Compound  Case  Method  Remark  Result
amorphous indium-zinc oxide (5:1 In:Zn)  In atom (with a share of the trapped electrons; neighbours O at 2.06, 2.11, 2.20 and 2.21 Å; nearest metal Zn at 3.06 Å; 2.06 Å from the defect) at an O vacancy (charge 0; the missing O was bonded to 3 In and 1 Zn; nearest metals In at 2.1 Å, Zn at 2.1 Å, In at 2.1 Å, In at 2.4 Å and In at 3.8 Å)  r²SCAN  such values missed their lab check, which had only other elements; a learned potential made the glass; it may ionize in a larger cell  C_Q (e²qQ/h) of ¹¹⁵In 152 MHz; EFG tensor asymmetry 0.86
amorphous indium-gallium oxide (1:1 In:Ga)  In atom (bonded to 6 O; 3.38 Å from the defect) at an O vacancy holding two H (charge 0; as two H on metals; the missing O was bonded to 3 In and 1 Ga; nearest metals In at 1.9 Å, In at 2.1 Å, Ga at 2.4 Å, In at 2.5 Å and In at 3.9 Å)  r²SCAN  such values missed their lab check, which had only other elements; a learned potential made the glass  C_Q (e²qQ/h) of ¹¹⁵In 109 MHz; EFG tensor asymmetry 0.69
amorphous In-Ga oxide (In:Ga = 3:1)  In atom (neighbours O at 2.07, 2.15, 2.19, 2.29 and 2.32 Å; H at 1.86 Å; nearest metal In at 3.13 Å; 1.86 Å from the defect) at an O vacancy with one H 3.2 Å away (charge -1; as H on metal; the missing O was bonded to 4 In; the metals nearest to the vacant site are In at 1.8 Å, In at 1.8 Å, In at 2.4 Å, In at 3.8 Å and In at 3.8 Å)  LAK on r²SCAN geometries  such values missed their lab check, which had only other elements; a learned potential made the glass; metals trap two of the electrons, and in HSE06 such forms are almost never as stable as charge +1  C_Q (e²qQ/h) of ¹¹⁵In -210 MHz; EFG tensor asymmetry 0.48
amorphous indium-zinc oxide (2:1 In:Zn)  In atom (bonded to 6 O; 2.68 Å from the defect) at interstitial H (charge +1; as a hydroxyl; nearest metals In at 2.6 Å, In at 2.7 Å, In at 3.0 Å, In at 3.1 Å and In at 3.1 Å)  LAK on r²SCAN geometries  such values missed their lab check, which had only other elements; a learned potential made the glass; includes a lasting rearrangement of the glass; the sign means little, as η is near 1  C_Q (e²qQ/h) of ¹¹⁵In 250 MHz
a-InGaZnO (In:Ga:Zn = 3:1:1)  In atom (bonded to 4 O; 3.09 Å from the defect) at interstitial H (charge -1; as a hydroxyl; nearest metals Ga at 2.5 Å, In at 2.7 Å, Ga at 2.7 Å, In at 2.9 Å and Ga at 3.1 Å)  r²SCAN  such values missed their lab check, which had only other elements; a learned potential made the glass; it may ionize in a larger cell; metals trap two of the electrons, and in HSE06 such forms are almost never as stable as charge +1; includes a lasting rearrangement of the glass  C_Q (e²qQ/h) of ¹¹⁵In 204 MHz; EFG tensor asymmetry 0.73
amorphous In-Ga-Zn oxide (In:Ga:Zn = 2:3:1)  In atom (bonded to 6 O; 3.48 Å from the defect) at an O vacancy holding two H (charge 0; as two H on metals; the missing O was bonded to 1 In and 2 Ga; nearest metals Ga at 2.0 Å, In at 2.1 Å, Ga at 2.5 Å, In at 3.0 Å and Ga at 3.4 Å)  r²SCAN  such values missed their lab check, which had only other elements; a learned potential made the glass; the sign means little, as η is near 1  C_Q (e²qQ/h) of ¹¹⁵In 203 MHz; EFG tensor asymmetry 0.98
amorphous In-Ga oxide (In:Ga = 2:1)  In atom (bonded to 5 O at 2.04 to 2.16 Å), defect-free, quenched sample 3  LAK on r²SCAN geometries  such values missed their lab check, which had only other elements; a learned potential made the glass  C_Q (e²qQ/h) of ¹¹⁵In 342 MHz
In2O3 with an amorphous structure  In atom (bonded to 5 O at 2.10 to 2.22 Å), defect-free, quenched sample 6  LAK on r²SCAN geometries  such values missed their lab check, which had only other elements; a learned potential made the glass  C_Q (e²qQ/h) of ¹¹⁵In 284 MHz
amorphous In-Ga-Zn oxide (In:Ga:Zn = 3:2:1)  In atom (bonded to 6 O; 3.25 Å from the defect) at interstitial H (charge -1; as a hydroxyl; nearest metals Ga at 2.3 Å, Ga at 2.5 Å, In at 2.6 Å, In at 3.1 Å and In at 3.2 Å)  r²SCAN  such values missed their lab check, which had only other elements; a learned potential made the glass; metals trap two of the electrons, and in HSE06 such forms are almost never as stable as charge +1; includes a lasting rearrangement of the glass  C_Q (e²qQ/h) of ¹¹⁵In 249 MHz; EFG tensor asymmetry 0.47
a-InGaZnO (In:Ga:Zn = 4:1:1)  In atom (neighbours O at 2.12, 2.13, 2.15, 2.16 and 2.19 Å; H at 1.94 Å; nearest metal In at 2.98 Å; 1.94 Å from the defect) at an O vacancy holding one H (charge +1; as H on metal; the missing O was bonded to 4 In; nearest metals In at 2.1 Å, In at 2.3 Å, In at 2.5 Å, In at 2.6 Å and Ga at 3.3 Å)  HSE06 on r²SCAN geometries  such values missed their lab check, which had only other elements; a learned potential made the glass  C_Q (e²qQ/h) of ¹¹⁵In -114 MHz; EFG tensor asymmetry 0.79
a-InGaZnO (In:Ga:Zn = 1:2:1)  In atom (bonded to 5 O; to 6 O without the defect; 3.36 Å from the defect) at an O vacancy (charge 0; the missing O was bonded to 1 In and 2 Ga; nearest metals Ga at 1.4 Å, Ga at 1.5 Å, In at 3.3 Å, In at 3.4 Å and Ga at 3.5 Å)  LAK on r²SCAN geometries  such values missed their lab check, which had only other elements; a learned potential made the glass; includes a lasting rearrangement of the glass  C_Q (e²qQ/h) of ¹¹⁵In -297 MHz
amorphous In-Ga-Zn oxide (In:Ga:Zn = 2:1:3)  In atom (bonded to 5 O and 1 H; to 6 O without the defect; 2.06 Å from the defect) at an O vacancy holding two H (charge 0; as two H on metals; the missing O was bonded to 4 In; nearest metals In at 2.2 Å, In at 2.3 Å, In at 2.4 Å, In at 2.8 Å and Zn at 3.0 Å)  LAK on r²SCAN geometries  such values missed their lab check, which had only other elements; a learned potential made the glass  C_Q (e²qQ/h) of ¹¹⁵In -237 MHz
a-InGaZnO (In:Ga:Zn = 1:4:1)  In atom (bonded to 5 O; 3.12 Å from the defect) at interstitial H (charge -1; as H on metal; nearest metals Ga at 1.6 Å, Ga at 2.1 Å, In at 3.1 Å, Ga at 3.3 Å and Ga at 3.4 Å)  r²SCAN  such values missed their lab check, which had only other elements; a learned potential made the glass; usually not the lowest form at this charge; includes a lasting rearrangement of the glass  C_Q (e²qQ/h) of ¹¹⁵In 116 MHz; EFG tensor asymmetry 0.56
amorphous In-Ga oxide (In:Ga = 1:2)  In atom (with a share of the trapped electrons; neighbours O at 2.18, 2.21, 2.25 and 2.56 Å; nearest metal In at 3.06 Å; 3.71 Å from the defect) at interstitial H (charge -1; as a hydroxyl; nearest metals Ga at 2.4 Å, In at 2.8 Å, Ga at 2.9 Å, Ga at 3.1 Å and Ga at 3.4 Å)  LAK on r²SCAN geometries  such values missed their lab check, which had only other elements; a learned potential made the glass; metals trap two of the electrons, and in HSE06 such forms are almost never as stable as charge +1  C_Q (e²qQ/h) of ¹¹⁵In -329 MHz; EFG tensor asymmetry 0.52
a-InGaZnO (In:Ga:Zn = 5:1:6)  In atom (bonded to 6 O at 2.13 to 2.24 Å), defect-free, quenched sample 6  LAK on r²SCAN geometries  such values missed their lab check, which had only other elements; a learned potential made the glass  C_Q (e²qQ/h) of ¹¹⁵In 136 MHz
amorphous In-Zn oxide (In:Zn = 1:2)  In atom (bonded to 5 O; to 6 O without the defect; 2.39 Å from the defect) at an O vacancy (charge +2; the missing O was bonded to 2 In and 2 Zn; nearest metals Zn at 2.1 Å, Zn at 2.3 Å, In at 2.4 Å, In at 2.4 Å and Zn at 2.8 Å)  r²SCAN  such values missed their lab check, which had only other elements; a learned potential made the glass; includes a lasting rearrangement of the glass  C_Q (e²qQ/h) of ¹¹⁵In 276 MHz; EFG tensor asymmetry 0.24